First-principles data

DFT-r2SCAN predicts that Pb7S5Se2 (P-1) (remark: doubtful) has a mean electron mass of 0.17 m_e.

DFT-PBEsol gives F1 N1 Sr2 (Fd-3m) (remark: doubtful) a hole mass (harmonic mean over directions) of 5.578 m_e.

DFT-PBEsol gives K2NaGaH6 (Fm-3m) a volume of 13 Å³/atom.

DFT-PBEsol gives CaInN (calcium indium nitride) (P4/nmm) a volume of 18 Å³/atom.

HSEsol+SOC predicts that S on the Te site (site 2 of 5) in Hg7 Se2 Te5 (P1) (1 of 10 replaced) has a computed gap between filled and empty levels of 0.073 eV.

DFT-HSE06 gives Br on the Cl site in Na3InCl6 (sodium indium chloride) (R-3) (1 of 18 replaced) a computed widest gap near the Fermi level of 4.692 eV and a computed gap between filled and empty levels of 4.692 eV.

DFT-PBEsol predicts that I substituting for S in Ba2Ag2S2Se (P-1) (1 in 10) has a computed widest gap near the Fermi level of 0.878 eV and a computed gap between filled and empty levels of 0.000 eV.

DFT-HSE06 predicts that a neutral Ga-site vacancy in Ti5Fe4Ga intermetallic (P4/mmm) (simulation box of 40 atoms) has a density of states within about 0.4 eV of the Fermi level of 0.256 states/eV per atom.

r²SCAN+D3(BJ) predicts that PdInF6 (palladium indium fluoride) (C2/m) (remark: doubtful: a missing or small moment may come from starting with too little spin, or none) has a computed band gap of 0.0 eV.

DFT-PBEsol predicts that the (010) surface plane of ordered GaP0.5Sb0.5 (C2/m) (7.3 Å thick layer) has a surface energy of 0.6 J/m2.

DFT-HSE06 gives Te substituting for Se (site 2 of 2) in Ag2CdSnSSe3 (Cm) (1 in 12) a computed gap between filled and empty levels of 0.745 eV.

PET-OMAD-S (machine-learned potential) gives SrCaPtAu intermetallic (F-43m) a lowest optical phonon at the zone centre (negative if imaginary) of 49.19 cm⁻¹.

MS-B86bl gives BaIn6Ga2 (P4/mmm) an energy of formation of -0.2 eV/atom.

MS2 gives Sr on the Ti site (site 2 of 2) in D024 TiPt3 (P63/mmc) (1 of 12 replaced) (remark: doubtful: it includes the strain energy of another functional's geometry) a substitution energy of 2.6 eV.

HISS gives a (010) film of NbW intermetallic (film thickness ~11 Å, {100}-oriented with respect to the parent cubic axes, Re in place of the outermost W) a work function of 3.8 eV.

DFT-HSE06 predicts that a neutral Sr-site vacancy in Sr2Rh4CuSb3 (strontium rhodium copper antimonide) (P-4m2) (vs. pure elements, 30 atoms/cell) (remark: doubtful: it includes the strain energy of another functional's geometry) has a defect formation energy of 3.5 eV.

DFT-HSE06 predicts that Ge substituting for Ga in In2GaAlS6 (C2/c) (1 in 4) has a computed gap between filled and empty levels of 0.000 eV.

MACE-MPA-0 (machine-learned potential) predicts that Mg1 O8 P2 Sn1 (C2/m) has a volume of 12 Å³/atom.

DFT-HSE06 gives a neutral Mg-site vacancy (site 1 of 2) in Mg2 Se3 Te1 Zn2 (Cm) (simulation box of 32 atoms) (remark: doubtful: the moment doesn't fit the electron count, so bands are partly filled on this k-mesh) a computed widest gap near the Fermi level of 2.044 eV, a computed gap between filled and empty levels of 0.000 eV, a net spin moment of the cell of 1.5 μB and a largest spin moment on one atom of 0.538 μB.

DFT-r2SCAN gives Ta6WCo5 intermetallic (Immm) (remark: not the ground state) a net moment of 0.7 μB/atom.

DFT-PBEsol predicts that a (10-10) film of Y3RhGa3Sn2 (about 12 Å thick (on the ordered crystal's own axes), with Pb for the outermost Sn) has a mean distance to the nearest neighbour of 2.753 Å, a height between the outermost atoms of 10.96 Å and a distance from a replaced site to the nearest atom of the rest of the film of 3.010 Å.

DFT-r2SCAN predicts that a neutral H interstitial defect in Mg4Pd3 intermetallic (R-3) (simulation box of 28 atoms) has a density of states within about 0.4 eV of the Fermi level of 0.343 states/eV per atom.

DFT-r2SCAN predicts that LuLi3Ag2 intermetallic (C2/m) has a density of 5.954 g/cm³, a mean distance to the nearest neighbour of 2.802 Å, a lattice constant c of 6.888 Å, a β of the conventional cell of 109.6 ° and a mean distance from Li to its 12 nearest neighbours of 3.051 Å.

DFT-HSE06 predicts that As2 Ba3 La3 P1 Se3 (Cm) has a volume of 33 Å³/atom.